gas-phase reaction Mo(NMe2)6 + NH3 → Mo(NH2)(NMe2)5 + HNMe2; transition-state theory on ωB97M-V//PBE0-D3(BJ) (remark: not checked against measurements; the barrier from the reactants' complex may be much higher); log10 of the pseudo-first-order rate constant in s⁻¹ at 100 Pa of co-reactant and 200 °C -26.9; log10 of the pseudo-first-order rate constant in s⁻¹ at 100 Pa of co-reactant and 300 °C -21.9; log10 of the pseudo-first-order rate constant in s⁻¹ at 100 Pa of co-reactant and 400 °C -18.3
the gas-phase reaction WOCl4 + SiH4 → W(O)HCl3 + SiH3Cl; transition-state theory on r2SCAN-D4//PBE0-D3(BJ) (remark: not checked against measurements); log10 of the pseudo-first-order rate constant in s⁻¹ at 100 Pa of co-reactant and 200 °C -6.3; log10 of the pseudo-first-order rate constant in s⁻¹ at 100 Pa of co-reactant and 300 °C -4.7; log10 of the pseudo-first-order rate constant in s⁻¹ at 100 Pa of co-reactant and 400 °C -3.5
gas-phase reaction Sn(NEtMe)4 + H2O → Sn(NEtMe)3(OH) + HNEtMe; transition-state theory on PBE0-D3(BJ) (remark: not checked against measurements; the reactants first form a complex; the barrier from the reactants' complex may be much higher); log10 of the pseudo-first-order rate constant in s⁻¹ at 100 Pa of co-reactant and 200 °C 1.7; log10 of the pseudo-first-order rate constant in s⁻¹ at 100 Pa of co-reactant and 300 °C 1.7; log10 of the pseudo-first-order rate constant in s⁻¹ at 100 Pa of co-reactant and 400 °C 1.7
the gas-phase reaction Ta(OMe)5 + H2 → TaH(OMe)4 + MeOH; transition-state theory on r2SCAN-D4//PBE0-D3(BJ) (remark: not checked against measurements; the saddle lies below the separated products); log10 of the pseudo-first-order rate constant in s⁻¹ at 100 Pa of co-reactant and 200 °C -7.7; log10 of the pseudo-first-order rate constant in s⁻¹ at 100 Pa of co-reactant and 300 °C -5.8; log10 of the pseudo-first-order rate constant in s⁻¹ at 100 Pa of co-reactant and 400 °C -4.4
gas-phase reaction MoCpMe(CO)3 + SiH4 → MoCpH(CO)3 + SiH3Me; transition-state theory on ωB97M(2)//PBE0-D3(BJ) (remark: not checked against measurements; oxidative addition wasn't searched); log10 of the pseudo-first-order rate constant in s⁻¹ at 100 Pa of co-reactant and 200 °C -20.4; log10 of the pseudo-first-order rate constant in s⁻¹ at 100 Pa of co-reactant and 300 °C -16.4; log10 of the pseudo-first-order rate constant in s⁻¹ at 100 Pa of co-reactant and 400 °C -13.6
gas-phase reaction GeBr4 + HF → GeFBr3 + HBr; transition-state theory on ωB97M-V//PBE0-D3(BJ) (remark: not checked against measurements; the barrier from the reactants' complex may be much higher); log10 of the pseudo-first-order rate constant in s⁻¹ at 100 Pa of co-reactant and 200 °C -9.7; log10 of the pseudo-first-order rate constant in s⁻¹ at 100 Pa of co-reactant and 300 °C -7.4; log10 of the pseudo-first-order rate constant in s⁻¹ at 100 Pa of co-reactant and 400 °C -5.8
the gas-phase reaction Mo(OMe)6 + H2O → Mo(OH)(OMe)5 + MeOH; transition-state theory on ωB97M-V//PBE0-D3(BJ) (remark: not checked against measurements; the barrier from the reactants' complex may be much higher); log10 of the pseudo-first-order rate constant in s⁻¹ at 100 Pa of co-reactant and 200 °C -5.5; log10 of the pseudo-first-order rate constant in s⁻¹ at 100 Pa of co-reactant and 300 °C -4.3; log10 of the pseudo-first-order rate constant in s⁻¹ at 100 Pa of co-reactant and 400 °C -3.4
gas-phase reaction PH2(tBu) + NH3 → PH2(NH2) + isobutane; transition-state theory on r2SCAN-D4//PBE0-D3(BJ) (remark: not checked against measurements; the barrier from the reactants' complex may be much higher); log10 of the pseudo-first-order rate constant in s⁻¹ at 100 Pa of co-reactant and 200 °C -27.0; log10 of the pseudo-first-order rate constant in s⁻¹ at 100 Pa of co-reactant and 300 °C -21.9; log10 of the pseudo-first-order rate constant in s⁻¹ at 100 Pa of co-reactant and 400 °C -18.2
gas-phase reaction Si2H6 + HF → SiH2(SiH3)F + H2; transition-state theory on CCSD(T)//PBE0-D3(BJ) (remark: not checked against measurements; the barrier from the reactants' complex may be much higher); log10 of the pseudo-first-order rate constant in s⁻¹ at 100 Pa of co-reactant and 200 °C -11.9; log10 of the pseudo-first-order rate constant in s⁻¹ at 100 Pa of co-reactant and 300 °C -9.1; log10 of the pseudo-first-order rate constant in s⁻¹ at 100 Pa of co-reactant and 400 °C -7.2
the gas-phase reaction SnEt4 + H2S → SnEt3(SH) + C2H6; transition-state theory on r2SCAN-D4//PBE0-D3(BJ) (remark: not checked against measurements; the barrier from the reactants' complex may be much higher); log10 of the pseudo-first-order rate constant in s⁻¹ at 100 Pa of co-reactant and 200 °C -10.1; log10 of the pseudo-first-order rate constant in s⁻¹ at 100 Pa of co-reactant and 300 °C -7.9; log10 of the pseudo-first-order rate constant in s⁻¹ at 100 Pa of co-reactant and 400 °C -6.3
the gas-phase reaction Hf(OMe)4 + NH3 → Hf(NH2)(OMe)3 + MeOH; transition-state theory on ωB97M-V//PBE0-D3(BJ) (remark: not checked against measurements; the saddle lies below the separated products; the barrier from the reactants' complex may be much higher); log10 of the pseudo-first-order rate constant in s⁻¹ at 100 Pa of co-reactant and 200 °C -1.3; log10 of the pseudo-first-order rate constant in s⁻¹ at 100 Pa of co-reactant and 300 °C -0.5; log10 of the pseudo-first-order rate constant in s⁻¹ at 100 Pa of co-reactant and 400 °C 0.1
gas-phase reaction WH6 + NH3 → WH5(NH2) + H2; transition-state theory on PBE0-D3(BJ) (remark: not checked against measurements; the reactants first form a complex; the barrier from the reactants' complex may be much higher); log10 of the pseudo-first-order rate constant in s⁻¹ at 100 Pa of co-reactant and 200 °C 4.2; log10 of the pseudo-first-order rate constant in s⁻¹ at 100 Pa of co-reactant and 300 °C 4.0; log10 of the pseudo-first-order rate constant in s⁻¹ at 100 Pa of co-reactant and 400 °C 3.9